Calculated properties

vdW-DF-cx gives MnFe₂Ge (space group Fm-3m) a V/N of 11.2 A^3/atom.
PET-OMAD-S (machine-learned potential) gives MgScIrRh (space group F-43m) a heat of formation of -0.71 eV per atom.
PBEsol gives Ga₄N₃As (space group P3m1) a lowest zone-center optical phonon frequency (negative if imaginary) of 49.09 cm-1.
r²SCAN predicts that B₂S₃ (space group Cmc2₁) (under uniaxial strain of +0.5% in the [100] direction) has a lowest zone-center optical phonon frequency (negative if imaginary) of 161.0 cm-1, an average ε∞ of 6.678 and a static refractive index n(0) averaged over directions of 2.584.
r²SCAN0 predicts that Cd₅HgSSe₅ (space group R3) has a calculated direct band gap of 2.283 eV.
PBEsol gives NiTa (space group P4/nmm) (remark: without LO-TO splitting) a top zone-centre optical mode of 226 cm-1.
PBEsol gives La₃YSe₆ (space group P3m1) a static dielectric constant ε0 of 20.6.
WC predicts that CdGa2Se3Te (space group P1) has a calculated bandgap energy of 1.13 eV.
PBEsol predicts that MgZrZn₂ (space group P4/mmm) has an elastic modulus C13 of 69.55 GPa, an elastic modulus C33 of 96.26 GPa, an elastic modulus C44 of 79.36 GPa, a polarization-averaged intraband plasma energy of 4.988 eV, a bare in-plane plasma frequency ωp,ab of 5.241 eV and an intraband plasma energy for polarisation parallel to the c axis of 4.438 eV.
HSE06 gives InAl₃N₃As (space group R3m) (+1.5% biaxial (0001) strain at constant perpendicular cell length) a calculated bandgap energy of 0.00 eV.
revTPSS predicts that HfAlC₂ (space group P4/mmm) has a heat of formation of -0.20 eV per atom.
r²SCAN predicts that CsYHgF₆ (space group P312) (under uniaxial strain of +1% in the [0001] direction) has a static dielectric constant ε0 of 6.9.
DD-RSH-CAM predicts that ZnSeF (space group C2) (biaxially strained by +1.6% in the (001) plane) has a calculated direct band gap of 3.990 eV.
RPA@r²SCAN predicts that AlWO₄ (space group Cmmm) has a heat of formation of -2.61 eV per atom.
SevenNet-0+D3(BJ) (machine-learned potential) predicts that Al₄GeHfO₁₀ (space group Amm2) has a lowest zone-center optical phonon frequency (negative if imaginary) of 117.0 cm-1.
HSE06 predicts that RbCdIrIBr₃Cl₂ (space group P1) has a V/N of 34.5 A^3/atom.